NaF(100)/CaBr2(100) heterojunction, fit 3
functional: r2SCAN+rVV10 with HSE06 band edges
VBM of NaF relative to CaBr2: -0.508 eV
CBM of NaF relative to CaBr2: 2.44 eV

F-43m BAs(111)A on F-43m BeS(111)B, fit 2
functional: r2SCAN+rVV10 with HSE06 band edges
VBM of BAs relative to BeS: 2.97 eV
CBM of BAs relative to BeS: 0.642 eV

NaMgF3(101)/monoclinic BiVO4(010) heterojunction
functional: r2SCAN+rVV10 with HSE06 band edges
VBM of NaMgF3 relative to BiVO4: -2.33 eV
CBM of NaMgF3 relative to BiVO4: 4.15 eV

LiCl(100)/HfO2(010) [Pbca] heterojunction
functional: r2SCAN+rVV10 with HSE06 band edges
VBM of LiCl relative to HfO2: -0.683 eV
CBM of LiCl relative to HfO2: 1.20 eV

NaF(100)/SrS(100) heterojunction
functional: r2SCAN+rVV10 with HSE06 band edges
VBM of NaF relative to SrS: -4.04 eV
CBM of NaF relative to SrS: 1.38 eV

Mg2Si(111)/SrCaSi(100) heterojunction
functional: r2SCAN+rVV10 with HSE06 band edges
VBM of Mg2Si relative to SrCaSi: 0.355 eV
CBM of Mg2Si relative to SrCaSi: 0.0510 eV

Fd-3m CoAl2O4(110) on F-43m InP(110)
functional: r2SCAN+rVV10 with HSE06 band edges
VBM of CoAl2O4 relative to InP: -1.61 eV
CBM of CoAl2O4 relative to InP: 2.09 eV

Fm-3m RbCl(110) on Im-3 IrP3(110)
functional: r2SCAN+rVV10 with HSE06 band edges
VBM of RbCl relative to IrP3: -4.75 eV
CBM of RbCl relative to IrP3: 0.846 eV

P63mc GaN(11-20) on Fm-3m Rb2Se(110)
functional: r2SCAN+rVV10 with HSE06 band edges
VBM of GaN relative to Rb2Se: -0.984 eV
CBM of GaN relative to Rb2Se: -0.415 eV

GaAs(110)/CdTe(110) heterojunction
functional: r2SCAN+rVV10 with HSE06 band edges
VBM of GaAs relative to CdTe: 0.450 eV
CBM of GaAs relative to CdTe: 0.464 eV
experiment: the interface of GaAs with CdTe: valence band offset 0.1 eV (in size, average, CdTe(111) on GaAs(001), photoemission), conduction band offset 0.03 eV (in size, (001) face, average, CdTe(001) on GaAs(001), photoemission)

P3121 Te(10-10) on Pnma YF3(010)
functional: r2SCAN+rVV10 with HSE06 band edges
VBM of Te relative to YF3: 5.99 eV
CBM of Te relative to YF3: -3.91 eV

Fm-3m GeTe(111) on Pnma GeS(100)
functional: r2SCAN+rVV10 with HSE06 band edges
VBM of GeTe relative to GeS: 1.30 eV
CBM of GeTe relative to GeS: -0.108 eV

cubic CdS(110)/MgAl2O4(110) heterojunction
functional: r2SCAN+rVV10 with HSE06 band edges
VBM of CdS relative to MgAl2O4: 1.73 eV
CBM of CdS relative to MgAl2O4: -3.43 eV

cubic ZnS(111)A/BaSi2O5(100) heterojunction
functional: r2SCAN+rVV10 with HSE06 band edges
VBM of ZnS relative to BaSi2O5: 2.26 eV
CBM of ZnS relative to BaSi2O5: -1.02 eV

monoclinic HfZrO4(001) [ferroelectric hafnia (100)]/GeS(001) heterojunction
functional: r2SCAN+rVV10 with HSE06 band edges
VBM of HfZrO4 relative to GeS: -3.11 eV
CBM of HfZrO4 relative to GeS: 0.918 eV

cubic ZnS(100)/Sr2TiO4(001) heterojunction
functional: r2SCAN+rVV10 with HSE06 band edges
VBM of ZnS relative to Sr2TiO4: 1.14 eV
CBM of ZnS relative to Sr2TiO4: 1.01 eV